First-principles data

With RPBE, we obtain for Cl in the asymmetric 52.2° Σ75 GB with boundary planes (3 -4 0) and (2 -11 10) in CsCl-structure NiAl (lowest-energy configuration from the search, coverage 3.25 nm⁻²) (remark: not checked against measurements; the solute changed the boundary's structure; counted from an added atom in the bulk, though it's lower there on a host's site; a lower structure may exist) a segregation energy from an interstitial site in bulk NiAl (negative if bound) (mean per solute atom) of -5.23 eV.
With r2SCAN meta-GGA, we obtain for interstitial oxygen (O) at the coincident interface between N-terminated wurtzite AlN(000-1) and NiAl(110) (interfacial solute density of one atom per 0.93 nm², 8:11 surface cells in coincidence at 12.4°, AlN side strained by 3.7% and -2.7%) (remark: not checked against measurements; an idealized interface, with no sites tried inside the AlN) a most negative segregation energy from an interstitial site in bulk NiAl (negative if segregation is favoured) of -3.00 eV.